Calculated properties

Q: What does r2SCAN+rVV10 give for lithium cadmium gallium arsenide (LiCdGa3As4) (space group P-43m)?
A: The energy relative to competing phases is 73 meV atom⁻¹.

Q: What does perturbation theory (r2SCAN) give for gallium telluride (Ga2Te5) (space group C2/m) (temperature: 600, bands: hse06, carriers: holes, doping: 19)?
A: The high-frequency dielectric constant used as input to AMSET is 12.2.

Task: estimate the PBEsol result for GaHf2NbO8 (space group I-42m).
Answer: volume per atom 10.5 Å³ per atom

Task: estimate the r2SCAN result for lithium vanadium oxide (LiVO3) (space group R3c).
Answer: hydrostatic piezoelectric charge coefficient 8.9 pC/N, minimum principal strain per unit electric field along the polar axis 0.2 pC/N, largest shear piezoelectric strain constant 189.9 pC/N, maximum thickness-shear electromechanical coupling coefficient k² 72.0 % and figure of merit for sensing in a substrate-clamped film 12.6 GV/m